{"formula": "Sr3V2O8", "sg": "R-3m", "case": "Al substituting for V, 25% Al", "xc": "DD-r²SCANH", "net spin magnetic moment per cell [μ_B]": 2}
{"formula": "Al₄Cu₂AsPSe₄", "sg": "C222", "xc": "HSE06", "calculated bandgap energy [eV]": 1.95}
{"formula": "Ca₃SrGe₂", "sg": "Pmc2₁", "case": "(010) slab, 9.0-Å-thick slab", "xc": "PBEsol", "CBM depth below vacuum [eV]": 2.31}
{"formula": "PdRuLaSi₂", "sg": "I-4m2", "xc": "PBEsol", "second-order elastic constant C33 [GPa]": 191.5, "second-order elastic constant C44 [GPa]": 97.31, "ν (Hill average)": 0.250, "polycrystalline longitudinal sound velocity [km/s]": 5.717, "transverse wave speed cT in a polycrystalline solid [km/s]": 3.301, "Debye temperature ΘD from the average sound velocity [K]": 421.1}
{"formula": "HfCuZn", "sg": "P-62m", "case": "(10-10) surface, 5.8 Å film", "xc": "r²SCAN", "⟨dNN⟩ [angstrom]": 2.555, "slab thickness d between the centres of the outermost atoms [angstrom]": 4.386, "closest atom–atom distance [angstrom]": 2.497}
{"formula": "Na₅RbAs₂", "sg": "Immm", "case": "(010) slab, 13.4-Å-thick slab", "xc": "r²SCAN+D3(BJ)", "IP [eV]": 2.66}
{"formula": "GaAgAuY", "sg": "Imm2", "xc": "WC", "calculated bandgap energy [eV]": 0.00}
{"formula": "BaMgAg", "sg": "Pnma", "case": "(001) surface, 17.9 Å film", "xc": "rev-vdW-DF2", "vacuum work function [eV]": 2.42}
{"formula": "Zn₂HgTe₃", "sg": "P3m1", "case": "(11-20) slab, 8.8-Å-thick slab", "xc": "r²SCAN", "CBM depth below vacuum [eV]": 3.76}
{"formula": "ScVO3", "sg": "R-3", "case": "(10-11) surface, 8.5 Å film", "xc": "HSE06", "maximum site-projected spin moment [μ_B]": 1.645}
{"formula": "AlPt₂Y₃Mg₃", "sg": "P31m", "case": "neutral point defect V_Pt, relative to the pure elements, supercell of 54 atoms", "xc": "PET-OMAD-S (machine-learned potential)", "defect formation enthalpy ΔHf [eV]": 2.96}
{"formula": "MoTaAs₂", "sg": "P-3m1", "xc": "r²SCAN+SOC", "DOS within ~0.2 eV of EF [states/eV per atom]": 0.421, "mean carrier speed at the Fermi energy [10⁵ m/s]": 4.440}
{"formula": "FeCoPtNi", "sg": "I-4m2", "case": "(100) surface, 5.5 Å film", "xc": "MS-B86bl", "calculated bandgap energy [eV]": 0.00}
{"formula": "bismuth sulphide", "sg": "R-3c", "case": "(0001) slab, 9.3-Å-thick slab", "xc": "HSE12", "calculated lowest direct band-gap energy E_dir [eV]": 2.071, "lab value": "Bi2S3 (Pnma): smallest direct gap 1.7 eV (electrodeposited film)"}
{"formula": "Rh2AgSn2", "case": "(100) film, about 11 Å thick (on the ordered crystal's own axes), with Ir for the outermost Rh", "xc": "r²SCAN", "DOS within ~0.2 eV of EF [states/eV per atom]": 0.502}
{"formula": "SnSiGe2", "sg": "P3m1", "case": "Sb substituting for Sn (site 1 of 4), 1 in 12", "xc": "r²SCAN", "energy of substitution [eV]": 0.72}